anisotropic Eliashberg theory in PBEsol gives LaGeSi [I41md] an anisotropic Eliashberg T_c of 4.2 K. Boltzmann equation in PET-MAD, on a structure that the potential relaxed and DFT didn't gives Hg2Pt3O8 [P63mc] (temperature: 300) a Tr(κ_L)/3 at 300 K (BTE, ML interatomic potential) of 3.24 W/(m K), a largest principal value of the lattice thermal conductivity tensor at 300 K (machine learning interatomic potential, phonon BTE) of 4.44 W/(m K), a lattice thermal conductivity along the least conductive direction at 300 K (BTE, machine-learned potential) of 0.83 W/(m K), a MLIP-based Boltzmann-transport lattice thermal conductivity anisotropy (highest/lowest direction) at 300 K of 5.34, a directionally averaged lattice thermal conductivity κ_L of the isotopically pure crystal at 300 K from the phonon BTE with an ML potential of 3.32 W/(m K) and a phonon ⟨Γ/ω⟩ at 300 K (MLIP, BTE) of 2.8 %. r2SCAN+rVV10 predicts that the lithium zinc silicide Li9Zn2Si4 [R3m, No. 160] has a calculated E_gap of 0.00 eV. GGA-PBE gives the lutetium nickel iridium boride LuNiIrB [P3_212, No. 153] an enthalpy of formation of -0.67 eV per atom.